Computed values

r²SCAN run on 4H-carborundum, F_C-Ge_Si associate, polytype 4H, defect charge -1, positions: C (4-fold Si coordination, 1.88-1.90 Å) and Si (4-fold C coordination, 1.88-1.89 Å) (remark: such values missed their lab check) finished: initial-state C 1s BE shift vs. pristine bulk (one atom, 2.5 Å from defect center) = 0.05 eV, initial-state C 1s BE shift vs. pristine bulk (one atom, 2.7 Å from defect center) = -0.29 eV, initial-state C 1s BE shift vs. pristine bulk (one atom, 2.9 Å from defect center) = -0.37 eV, initial-state C 1s ΔBE referenced to the defect-free host (1 atom, distance to defect center 3.0 Å, algebraic minimum over 2 nonequivalent sites at that distance) = -0.19 eV, initial-state C 1s core-level binding energy shift relative to the pristine crystal for an atom 3.0 Å from the defect center (higher value of 2 inequivalent site types at that distance) = 0.12 eV, initial-state C 1s ΔBE referenced to the defect-free host (1 atom, distance to defect center 3.5 Å, algebraic minimum over 2 nonequivalent sites at that distance) = -0.46 eV